wurtzite AlN, substitutional yttrium on the aluminum site next to substitutional magnesium on the aluminum site, lowest-energy configuration for each charge state by HSE06 (remark: a charge isn't stable at this strain; not checked against measurements) -> strain-induced shift in formation energy under +2% in-plane biaxial strain on (001), q = +1, E<sub>F</sub> = E<sub>VBM</sub> -716 meV